Simulation summary

| formula | symmetry | theory | remark | result |
|---|---|---|---|---|
| Au2Sc | I4/mmm | CHGNet 0.3.0 (machine-learned potential) | - | Hill-averaged shear modulus G_H 10.36 GPa; E_Hill 29.95 GPa; elastic constant C11 88.50 GPa; elastic constant C12 83.17 GPa; elastic constant C13 88.38 GPa; elastic constant C33 163.9 GPa |
| Nb3Ta2 | R-3m | PET-OMat-S (machine-learned potential) | without LO-TO splitting | highest optical phonon frequency at Γ 185 cm^-1 |